Simulation summary

We ran optB86b-vdW on a bilayer of α-In2Se3 (fourfold side up) on α-In2Se3 (fourfold side down) midway between AbBcA BaCcB and AbBcA CbAaC stacking (ε_biaxial = -2%, registry given bottom first, anions in caps) (remark: not checked against measurements; a layer's own planes slip at some shifts, so it may keep its form only by symmetry; sensitive to the choice of valence shells) and found that its relative energy ΔE (reference: AbBcA BaCcB stacking) is 20.89 meV per unit cell and its vertical separation between the closest atomic planes of neighboring layers is 3.118 angstrom.